Calculated properties

At the r2SCAN level, an O atom (bonded to 2 In and 2 Zn; 3.34 Å from the defect) at an O vacancy (charge +2; the missing O was bonded to 1 In, 1 Ga and 1 Zn; nearest metals In at 1.7 Å, Zn at 2.1 Å, Zn at 3.0 Å, Ga at 3.1 Å and Ga at 3.4 Å) in InGaZnO$_{4}$ in the amorphous state (remark: such values missed their lab check; a learned potential made the glass; includes a lasting rearrangement of the glass) shows a ¹⁷O C_Q of 3.21 MHz and a η$_{Q}$ of 0.80.